Simulation summary

* amorphous HfO2 with 6.7 OH per nm², HfI4 adsorbed on a full inhibitor layer of bis(dimethylamino)dimethylsilane (bound by SiMe2(NMe2)2 + H* → SiC4H12N* + C2H7N; 1.7 per nm²), less one molecule per cell,, 1.19 nm² cell, gas at 10 Pa: transition-state theory on rev-vdW-DF2//r2SCAN+rVV10 (remark: not checked against measurements; one patch of a glass that a learned potential made; with estimated vibrations) log₁₀ of the equilibrium fractional surface coverage of the undissociated molecule at 250 °C, reactions excluded -4.6
* bare TiN(100), Co(CO)3(NO) adsorbed on a full inhibitor layer of aniline (bound by aniline → C6H6N* + ½ H2; 4.5 per nm²), 1.78 nm² cell, gas at 10 Pa: transition-state theory on optB88-vdW//r2SCAN+rVV10 (remark: not checked against measurements; with estimated vibrations) log₁₀ of the equilibrium fractional surface coverage of the undissociated molecule at 250 °C, reactions excluded -9.9
* bare Cu(111), bis(acetylacetonato)dicarbonylruthenium adsorbed on a full inhibitor layer of aniline (bound by aniline → C6H6N* + ½ H2; 5.4 per nm²), less one molecule per cell,, 1.48 nm² cell, gas at 10 Pa: transition-state theory on rev-vdW-DF2//r2SCAN+rVV10 (remark: not checked against measurements; with estimated vibrations) log₁₀ of the equilibrium fractional surface coverage of the undissociated molecule at 250 °C, reactions excluded -10.8
* bare W(110), MoCl5 adsorbed on a full inhibitor layer of 1-octanethiol (bound by OctSH → C8H17S* + ½ H2; 6.1 per nm²), less one molecule per cell,, 1.48 nm² cell, gas at 10 Pa: transition-state theory on r2SCAN+rVV10 (remark: not checked against measurements; it binds more strongly between the inhibitors; the adsorbed precursor is ionized, so this holds only at about one per cell; with estimated vibrations) log₁₀ of the equilibrium fractional surface coverage of the undissociated molecule at 400 °C, reactions excluded -4.4
* a-SiO2 slab with 4.1 surface OH per nm², HfCl4 adsorbed on a full inhibitor layer of (tert-butyl)(dimethylamino)dimethylsilane (bound by SiMe2(tBu)(NMe2) + H* → SiC6H15* + C2H7N; 2.1 per nm²), less one molecule per cell,, cell footprint 1.45 nm², gas pressure set to 10 Pa: transition-state theory on HSE06-D3(BJ)//r2SCAN+rVV10 (remark: not checked against measurements; one patch of a glass that a learned potential made; the slab has a lower form; with estimated vibrations) log₁₀ of the equilibrium fractional surface coverage of the undissociated molecule at 250 °C, reactions excluded -1.9
* pristine Ru(0001), H2O adsorbed on a full inhibitor layer of diethyl sulfide (bound by Et2S → C2H5S* + C2H5*; 2.5 per nm²), cell footprint 1.57 nm², gas pressure set to 10 Pa: transition-state theory on optB88-vdW//r2SCAN+rVV10 (remark: r2SCAN+rVV10 missed its lab check on layers' densities and losses; the reference surface relaxed to a lower form) log₁₀ of the equilibrium fractional surface coverage of the undissociated molecule at 250 °C, reactions excluded -9.0